bare (0001) face of ruthenium, tris(acetylacetonato)iridium adsorbed, in-plane cell area 1.57 nm² / r2SCAN+rVV10 (remark: crowded by its periodic images; the adsorbed molecule has a nearly broken bond) / difference in cell dipole moment, after minus before adsorption (positive if its positive end points outward) 1.48 e Å / work function change upon adsorption -1.74 eV / ΔZPE for adsorption -0.21 eV / adsorption entropy from harmonic vibrational frequencies at 250 °C and 1 bar -288 J/(mol K)
a-SiO₂ at 4.1 OH nm⁻² with surface-bound O-Ru(EtCp)* from the Ru(EtCp)(pyrrolyl) + O-H* ligand-exchange step with pyrrole elimination, H2 adsorbed, in-plane cell area 1.45 nm² / r2SCAN+rVV10 (remark: one patch of a glass that a learned potential made; the precursor's own reaction is doubtful; the slab has a lower form) / difference in cell dipole moment, after minus before adsorption (positive if its positive end points outward) 0.15 e Å / ΔZPE for adsorption 0.15 eV / adsorption entropy from harmonic vibrational frequencies at 250 °C and 1 bar -119 J/(mol K)
Si(100)-(2×1) with one Si–NH₂ and one Si–H per dimer and all Si–NH₂ sites along the same edge of the row, RuO4 adsorbed, in-plane cell area 1.18 nm² / r2SCAN+rVV10 (remark: a lower, reacted state exists; an electron probably moves on adsorption) / difference in cell dipole moment, after minus before adsorption (positive if its positive end points outward) -0.61 e Å / ΔZPE for adsorption -0.01 eV / adsorption entropy from harmonic vibrational frequencies at 250 °C and 1 bar -127 J/(mol K)